Compound, Space group, Case, Functional, Remark, Defect formation energy [eV]
TaW₅Mo₂, "Pbam, #55", "neutral missing Ta atom (v_Ta), pure-element reservoirs, 32-atom supercell", r²SCAN+D3(BJ)-ATM, doubtful, 4.9
La₃ScZn₄, "P4/mmm, #123", "neutral missing Zn atom (v_Zn) (5-fold site), pure-element reservoirs, 32-atom supercell", PET-OMat-S (machine-learned potential), -, 1.4
GaB₄P₄Sb, "I4̄, #82", "neutral Sb-on-P antisite (Sb_P), pure-element reservoirs, 30-atom supercell", r²SCAN, -, 2.0
Zr₂MnPt₉, "P4/mmm, #123", "neutral N at an interstitial site (Nᵢ), pure-element reservoirs, 24-atom supercell", GGA-PBEsol, -, 2.4